Computed values

RPBE//rev-vdW-DF2 predicts that SiH2Br(a) → SiHBr(a) + H(a) on the Si-terminated (10-12) face of NbSi2 (remark: further bonds break past the saddle) has a transition-state energy relative to the adsorbed reactant of 0.04 eV.

optB88-vdW//rev-vdW-DF2 predicts that the reaction Ru(chd)(CO)3* → Ru(chd)(CO)2* + CO* on Ru(0001) precovered with 7.5 NH per nm² (1.59 nm² cell, chd: 1,3-cyclohexadiene) (remark: the same calculation in rev-vdW-DF2 missed its lab check on clean surfaces' barriers; the top lies below the separated reactants or products) has a transition-state energy relative to the adsorbed reactant of -0.02 eV, an apparent activation barrier, referenced to the gas-phase reactant of -2.70 eV and a TS energy shift, covered minus clean surface, gas-referenced of 0.64 eV.

rev-vdW-DF2 gives the reaction WF5* → WF4* + F* on W(110) (remark: this method missed its lab check; the saddle is mainly another motion than the bond's breaking) a transition-state energy relative to the adsorbed reactant of 0.29 eV.

r2SCAN+rVV10//rev-vdW-DF2 gives Si-terminated CoSi2(111): SiCl2OC(CH3)(CHC(CH3)(O))* -> SiClOC(CH3)(CHC(CH3)(O))* + Cl* (remark: the same calculation in rev-vdW-DF2 missed its lab check) a transition-state energy relative to the adsorbed reactant of 0.26 eV.

rev-vdW-DF2 predicts that the reaction (Cp)* → cyclo[CCHCHCHCH]* + H* on Al/Ni-terminated NiAl(110) precovered with 12.8 Al per nm² (0.94 nm² cell) (remark: this method missed its lab check on clean surfaces' barriers; the surface itself rearranges) has a transition-state energy relative to the adsorbed reactant of 1.63 eV.

rev-vdW-DF2 gives I atom transfer from adsorbed SiI2N(CH3)2 to the Si-terminated (112) surface of tetragonal WSi2, leaving SiIN(CH3)2* (remark: this method missed its lab check) a transition-state energy relative to the adsorbed reactant of 0.04 eV.

optB88-vdW//rev-vdW-DF2 gives the surface reaction CH3CHC_ads → CH2CHC_ads + H_ads on single-crystal Rh(111) (remark: the same calculation in rev-vdW-DF2 missed its lab check) a transition-state energy relative to the adsorbed reactant of 0.80 eV.

RPBE//rev-vdW-DF2 predicts that the reaction TaI* → Ta* + I* on N-terminated ε-TaN(10-11) has a transition-state energy relative to the adsorbed reactant of 0.72 eV.

RPBE//rev-vdW-DF2 predicts that the CNH2* → CNH* + H* step on the Si-terminated PtSi(011) slab (axes b < a < c) (remark: the surface itself rearranges) has a transition-state energy relative to the adsorbed reactant of 0.89 eV.

RPBE//rev-vdW-DF2 predicts that the reaction HCOO* → CO2* + H* on Mo(110) has a transition-state energy relative to the adsorbed reactant of 0.57 eV.

RPBE//rev-vdW-DF2 gives Ta(CH3CH(CH2)CH3)F4(ad) → TaF4(ad) + CH3CH(CH2)CH3(ad) on Al3Ta(110) (Al-terminated) (remark: the barrier may be too low, as DFT didn't follow the whole path) a transition-state energy relative to the adsorbed reactant of 0.44 eV.

RPBE//rev-vdW-DF2 predicts that the surface reaction SiClF2* → SiClF* + F* on the Si-terminated MnP-type RhSi(011) surface (axes b < a < c) has a transition-state energy relative to the adsorbed reactant of 0.29 eV.

rev-vdW-DF2 gives the reaction Ti(Cp)* → Ti(cyclo[CCHCHCHCH])* + H* on Si-terminated C54-TiSi2(111) (remark: this method missed its lab check; the barrier may be too low, as DFT didn't follow the whole path) a transition-state energy relative to the adsorbed reactant of 1.84 eV.

r2SCAN+rVV10//rev-vdW-DF2 predicts that CH3N(CH3)CH2CHN(CH3)CH3(a) → CH3N(CH3)CH2CHN(CH2)CH3(a) + H(a) on the Si-terminated (111) face of NiSi2 (remark: the same calculation in rev-vdW-DF2 missed its lab check) has a transition-state energy relative to the adsorbed reactant of 1.09 eV.

r2SCAN+rVV10//rev-vdW-DF2 gives the reaction tmeda* → CH3N(CH3)CH2CHN(CH3)CH3* + H* on Al/Co-terminated CoAl(110) (tmeda: tetramethylethylenediamine) (remark: the same calculation in rev-vdW-DF2 missed its lab check; the barrier may be too low, as DFT didn't follow the whole path; the slab's lower magnetic state isn't used) a transition-state energy relative to the adsorbed reactant of 0.34 eV and an apparent activation barrier, referenced to the gas-phase reactant of -1.06 eV.

r2SCAN+rVV10//rev-vdW-DF2 gives the surface reaction CH3CH(CH3)NC(CH3)O_ads → CH3CH(CH2)NC(CH3)O_ads + H_ads on single-crystal Co(0001) (remark: the same calculation in rev-vdW-DF2 missed its lab check) a transition-state energy relative to the adsorbed reactant of 0.99 eV.